Calculated properties

| formula | symmetry | method | softest optical mode frequency at q = 0 (negative if unstable) [cm⁻¹] | average lattice thermal conductivity at 300 K [W/(m K)] | κ_ph(300 K) perpendicular to the c axis [W/(m K)] | c-axis lattice thermal conductivity at 300 K [W/(m K)] | mean phonon thermal conductivity κ_ph at 300 K, excluding phonon-isotope scattering [W/(m K)] |
|---|---|---|---|---|---|---|---|
| Lu2Sc2InN5 | R3m, #160 | PET-OMat-S (machine-learned potential) | 73.68 | 8.581 | 10.31 | 5.124 | 8.586 |